Task: estimate the scalar-relativistic r2SCAN result for an isolated pair of neutral Ti and Cr atoms (lowest electronic state found, classical scattering by the repulsive part of the potential, Ti striking Cr at rest, by laboratory energy) (remark: not checked against measurements).
Answer: nuclear stopping power per unit atomic number density at 192 eV 272 eV Å², nuclear stopping power per unit atomic number density at 576 eV 511 eV Å², nuclear stopping power per unit atomic number density at 1921 eV 939 eV Å² and nuclear stopping power per unit atomic number density at 5762 eV 1370 eV Å²

Q: What does LAK on r2SCAN geometries give for an O atom (bonded to 3 Ga; 3.03 Å from the defect) at an O vacancy (charge +2; the missing O was bonded to 3 Ga; nearest metals Ga at 1.8 Å, Ga at 2.1 Å, Ga at 2.3 Å, In at 2.8 Å and Ga at 3.3 Å) in a-InGaZnO (In:Ga:Zn = 1:4:1) (remark: such values missed their lab check; a learned potential made the glass; includes a lasting rearrangement of the glass)?
A: The nuclear quadrupole coupling constant C_Q of ¹⁷O is -4.67 MHz.

Q: What does r2SCAN+rVV10 on r2SCAN geometries give for an added molybdenum atom in amorphous silicon oxycarbide with 9% C and no H (q = 0, cell-to-cell mean) (remark: not checked against measurements; the glass is a bond-switching model)?
A: The diffusion barrier for 10 Å of travel starting at the global-minimum site is 3.09 eV.

Q: What does binary-encounter-Bethe (BEB) theory on Hartree-Fock orbitals with an ωB97M-V threshold give for gaseous Mg(iPr)Cl (name: chloro(isopropyl)magnesium) (remark: not checked against measurements)?
A: The total electron-impact ionization cross section Q_ion(10 eV) is 0.249 Å², the total electron-impact ionization cross section Q_ion(12 eV) is 0.698 Å², the total electron-impact ionization cross section Q_ion(15 eV) is 2.41 Å², the total electron-impact ionization cross section Q_ion(20 eV) is 5.86 Å², the total electron-impact ionization cross section Q_ion(30 eV) is 10.4 Å² and the total electron-impact ionization cross section Q_ion(50 eV) is 13.8 Å².

Task: estimate the r2SCAN+rVV10 result for a CuInP2S6-type monolayer of CuInP2S6 (in a form with no polar shift, on its own relaxed lattice) (remark: not checked against measurements).
Answer: E − E_polar 244.12 meV per 10-atom cell

Task: estimate the rev-vdW-DF2//r2SCAN+rVV10 result for the etch step *AuF2 + *F → AuF3(g) (the Au is an adatom, and takes F from the terrace) on Au(111) at a terrace loading of 0.9 F/nm² (1.16 nm² slab cell) (remark: not checked against measurements).
Answer: activation energy Ea 0.76 eV, ETS − E_products(ads) 0.16 eV and Ea,overall (largest rise from any state to a later one, incl. desorption) 3.18 eV

Q: What does a collision-limit estimate on ωB97M-V//PBE0-D3(BJ) give for the gas-phase reaction Ti(OMe)3(OEt) → Ti(OMe)3 + OEt (remark: not checked against measurements; unsure, as CCSD(T) disagrees)?
A: The log10 of the upper limit to the high-pressure-limit rate constant (s⁻¹) at 200 °C is -19.7, the log10 of the upper limit to the high-pressure-limit rate constant (s⁻¹) at 300 °C is -12.4 and the log10 of the upper limit to the high-pressure-limit rate constant (s⁻¹) at 400 °C is -7.4.

Task: estimate the HSE06 (partly with r2SCAN force constants) + T-matrix and Boltzmann transport result for a substitutional bromine dopant (Br_{Si}) in c-Si ([defect] = 1×10²⁰ cm⁻³, q = +1, ignoring scattering from mobile carriers) (remark: the same calculation in r2SCAN missed its lab check on dopants that give free carriers; rough, as its electronic state depends on the k-points).
Answer: lattice contribution to thermal conductivity at room temperature including boundary scattering with Lb = 20 nm 12.8 W/m·K, lattice contribution to thermal conductivity at room temperature including boundary scattering with Lb = 100 nm 22.7 W/m·K and lattice contribution to thermal conductivity at room temperature including boundary scattering with Lb = 1000 nm 32.2 W/m·K

Q: What does RPBE//rev-vdW-DF2 give for atomic H adsorbed on Ir(111) precovered with 23.6 B per nm² (1.61 nm² cell) (remark: the same calculation in rev-vdW-DF2 missed its lab check on clean surfaces; the search may have missed a lower arrangement of the layer; the clean surface's cell may differ in width)?
A: The weakening of adsorption relative to the clean surface (positive if weaker) is -0.26 eV.

Q: What does r2SCAN on HSE06 geometries give for a fluorine-on-arsenic substitution (F_{As}) in ZB GaAs (charge +1, spin 1/2, about Cs symmetry, nucleus: Ga with 4 As at 2.45 to 2.46 Å, 4.04 Å from the atom with the most spin, mean of 2 alike) (remark: this charge is never the stable one; the isotropic part lacks core polarization; in a test radical the isotropic part was over 25% off the all-electron value)?
A: The Fermi contact term for ⁶⁹Ga is 94.7 MHz and the axial hyperfine coupling constant b of ⁶⁹Ga (with A∥ = a + 2b) is 6.01 MHz.

Task: estimate the harmonic transition-state theory on RPBE//rev-vdW-DF2 result for the reaction CpH* → (Cp)* + H* on Ni/Si-terminated NiSi(010) (axes b < a < c).
Answer: log10(kf/s⁻¹) at 200 °C 5.1, log10(kf/s⁻¹) at 300 °C 6.5, log10(kf/s⁻¹) at 400 °C 7.6, log10 of the site-normalized backward rate constant in s⁻¹ at unit coverages, 300 °C 6.1 and log₁₀ of the surface reaction probability per collision from the gas phase at 300 °C -3.6

Q: What does r²SCAN give for C on O's site in hexagonal La2O3 [P-3m1] (charge -2, on the O site with 6 La at 2.73 Å, atom: O with 4 La at 2.33 to 2.39 Å, 3.2 Å from the defect)?
A: The ground-state Bader charge of O is -1.36 e and the shift in the QTAIM atomic charge of O from its value in the defect-free crystal is 0.00 e.

Q: What does rev-vdW-DF2 give for Ru(Me-amd)2(CO)2 adsorbed on Ru(10-15) (Me-amd: N,N'-dimethylacetamidinate) (remark: some starts fell apart, so it may be short-lived)?
A: The minimum Ru-Ru bond length between adsorbate and surface is 2.96 Å, the nearest surface Ru distance from adsorbate N is 2.01 Å, the nearest surface Ru distance from adsorbate C is 2.03 Å, the nearest surface Ru distance from adsorbate O is 2.22 Å, the maximum Ru-N bond length within the adsorbate is 2.48 Å and the maximum C-N bond length within the adsorbate is 1.47 Å.

Q: What does DD-r2SCAN give for a silicon–oxygen defect pair (Si_{Zr}–O_{i}) in m-ZrO2 (most favourable atomic arrangement for each defect charge) (remark: not checked against measurements)?
A: The minimum principal component of the elastic dipole tensor for q = 0 (positive = expansive) is -8.9 eV, the intermediate eigenvalue of the elastic dipole tensor in charge state 0 (positive for lattice expansion) is -0.2 eV and the highest principal component of the elastic dipole tensor, P_max (charge state 0, positive for expansion of the host) is 5.1 eV.

Q: What does r2SCAN-D4//ωB97X-D3(BJ) give for the gas-phase dissociative ionization e⁻ + BMe(OiPr) → B(OiPr) + CH3⁺ + 2 e⁻ (remark: not checked against measurements)?
A: The thermodynamic energy threshold E_thr at 0 K is 12.70 eV.

Q: What does a collision-limit estimate on ωB97M-V//PBE0-D3(BJ) with Lindemann falloff give for the gas-phase reaction MoOBr3 → MoBr3 + O (remark: not checked against measurements)?
A: The log k upper limit (base 10, k in s⁻¹) at 300 °C and 100 Pa N2 is -35.1.

Task: estimate the r²SCAN result for an O atom (bonded to 3 Ga and 1 Zn; to 2 Ga and 1 Zn without the defect; 3.52 Å from the defect) at interstitial H (charge -1; as a hydroxyl; nearest metals Ga at 2.4 Å, Zn at 2.4 Å, Ga at 2.7 Å, Ga at 2.8 Å and Ga at 2.8 Å) in amorphous Ga-Zn oxide (Ga:Zn = 1:1) (remark: not checked against measurements; a learned potential made the glass; metals trap two of the electrons, and in HSE06 such forms are almost never as stable as charge +1; includes a lasting rearrangement of the glass; without the cell's charged background, about 0.2 eV higher per unit of positive charge; with the core hole its sign may differ).
Answer: ΔEB(O 1s, initial state) with respect to the pristine-film O average -0.49 eV and initial-state ΔBE(O 1s) vs. the same atom without the defect -0.44 eV

Task: estimate the r2SCAN+rVV10 result for (111)-oriented polar orthorhombic Hf0.5Zr0.5O2 (space group Pca2_1) between short-circuited (0001)-oriented ruthenium electrodes (6 cation planes thick, ordered alloy, hcp Ru strained to fit the film, abrupt single-domain model, polarization counted from cubic fluorite, with La in place of all the outermost cations and 1/2 O removed for each outermost cation at its top interface, polarized toward the top interface) (remark: not checked against measurements).
Answer: out-of-plane polarisation at the film centre normalised to the bulk value 116 %

Task: estimate the LDA on rescaled PBEsol geometries result for the (375) surface of TiN [Fm-3m] (unreconstructed, vicinal to N-ended (111), second lowest-energy edge termination in PBEsol at midway chemical potentials, whose least coordinated atom is N with 2 neighbours, stoichiometric) (remark: not checked against measurements).
Answer: work function 6.61 eV
Measurements on TiN (Fm-3m) find a work function of 3.75 eV.

Task: estimate the CCSD(T)//ωB97X-D3(BJ) result for the gas-phase dissociative electron attachment e⁻ + Si(NH2)(OMe)2 → Si(NH2)(OMe) + OCH3⁻ (remark: not checked against measurements).
Answer: thermodynamic energy threshold E_thr at 0 K 1.27 eV

Task: estimate the ωB97M-V/SMD//B3LYP-D4 result for aluminum–oxygen bond rupture by the combined action of HF and H3O⁺ in water for the Al(OH)2(H2O)–OSi(OH)3 cluster representing aluminum silicate (pathway with the new ligand coordinating to the metal first, 3 additional explicit waters, preformed etchant complex at 1 mol/L) (remark: this method missed its lab check; the metal has fewer neighbors than in many solids, so may react far more easily than its film; the metal may hold too few waters; ωB97M-V's barriers on metals are below measured ones; forms with a further bridge, which can be much lower, were left out).
Answer: Gibbs free energy barrier at 25 °C (largest rise from the reactants or any preceding minimum) 76.7 kJ/mol and log10(k_Eyring/s⁻¹) per bond at 25 °C with 1 mol/L pre-associated etchant -0.6

Task: estimate the HSE06 on r2SCAN+rVV10 geometries result for wurtzite GaN with 41.7% Sc on the cation sublattice, the Sc atoms filling neighboring basal planes in turn (no applied stress, Ga28Sc20N48 supercell, polarity inversion in 48 f.u. via the lowest-energy unconstrained route found) (remark: not checked against measurements).
Answer: barrier height for polarization switching 64.8 meV per formula unit

Task: estimate the LDA result for Sc-doped wurtzite AlN with Sc on 16.7% of cation sites ((0001) film, -2% biaxial strain, one Al40Sc8N48 SQS, lowest-barrier unconstrained switching path found, 48 f.u.) (remark: not checked against measurements).
Answer: barrier height for polarization switching 89.9 meV per formula unit

Task: estimate the ωB97M-V//PBE0-D3(BJ) result for the gas-phase reaction PCl3 + HF → PFCl2 + HCl.
Answer: ΔH(298 K) of reaction -36.3 kJ/mol, reaction Gibbs energy, ΔrG, at T = 298 K and p = 1 bar -39 kJ/mol, reaction Gibbs energy, ΔrG, at T = 500 K and p = 1 bar -41 kJ/mol and reaction Gibbs energy, ΔrG, at T = 700 K and p = 1 bar -43 kJ/mol

Q: What does HSE06 (partly with r2SCAN force constants) + T-matrix and Boltzmann transport give for a fluorine-on-carbon substitution (F_{C}) in 3C-SiC [F-43m] (q = +3, without phonon-carrier scattering) (remark: the same calculation in r2SCAN missed its lab check on dopants that give free carriers; the defect's scattering is probably a little low; rough, as it's largely extrapolated to long waves; rough, as a distortion around the defect is nearly unstable)?
A: The κph (T = 300 K, n_def = 1 × 10²¹ cm⁻³) is 74.7 W/m·K.

Q: What does ωB97M-V//ωB97X-D3(BJ) give for the gas-phase oxidative addition CuI + H2 → CuH2I (remark: this method missed its lab check on activation energies)?
A: The activation enthalpy at 298 K relative to the separated reactants on the triplet surface is 328.5 kJ/mol.

Q: What does r2SCAN+rVV10 give for a gain peak (mostly the antisymmetric C-H stretch of CH3 bonded to N; the higher in wavenumber of 2 such) in the infrared difference spectrum (after less before, reacting groups only, field normal to the surface, 20 cm-1 line width) of the step O-H* + O-Hf(NEtMe)3* → (O)2Hf(NEtMe)2* + HNEtMe (earlier: Hf(NEtMe)4 binds at O-H and loses NEtMe as HNEtMe) on amorphous SiO2 with 4.1 OH/nm² (1.5 nm² per periodic cell) (remark: not checked against measurements; one small patch, and a learned potential made the glass; the product may have lower forms)?
A: The IR band strength gained per cell, quoted for a single line with the same peak height is 16 km/mol.

Q: What does HSE06 on r2SCAN geometries give for ordinary-density a-SiO2 from a bond-switching model, with one extra Mg atom (q = +1 e, Fermi level in mid-gap, arithmetic mean over the global-minimum sites of the cells) (remark: not checked against measurements; the glass is a bond-switching model)?
A: The insertion energy relative to an isolated Mg atom is -0.97 eV.

Task: estimate the PBE0-D3(BJ)//ωB97X-D3(BJ) result for the reaction SiHClBr2(g) + e⁻ → SiClBr2⁺(g) + H(g) + 2e⁻ (remark: not checked against measurements).
Answer: thermodynamic energy threshold E_thr at 0 K 11.33 eV

Q: What does r2SCAN+rVV10 give for Sn-alloyed SrTiO3 perovskite with 2 Sn on the Ti sublattice per 8 formula units (one quasi-random cell, stress-free, space group Cmc21, pseudocubic axes a ≤ b ≤ c) (remark: not checked against measurements; its symmetry isn't settled)?
A: The lattice constant a is 3.932 Å, the b-axis lattice constant is 3.935 Å, the unit cell parameter c is 3.935 Å, the cell volume per formula unit is 60.87 Å3, the mean octahedron–anion–octahedron bond angle is 168.2 degrees and the maximum lattice angle deviation from 90° is 0.2 degrees.

Q: What does HISS give for interstitial ruthenium (Ru_{i}) in baddeleyite-type HfO2 (net spin moment: 2 μB for charge +2, 1 μB for charge +1) (remark: the spin is unsure; the host also self-traps holes; such values missed their lab check)?
A: The FWHM at 0 K of the luminescence from hole capture by a centre of charge +1 is 0.53 eV.

Q: What does r2SCAN+rVV10 give for the reaction HfI2* + F* + HI(g) → HfI3* + HF(g) at a top Hf atom (originally bonded to 6 F) on (100) surface of HfF4 (1.52 nm² slab cell) (remark: not checked against measurements; a state may be metastable)?
A: The ΔE_uptake of the ligand is 1.00 eV.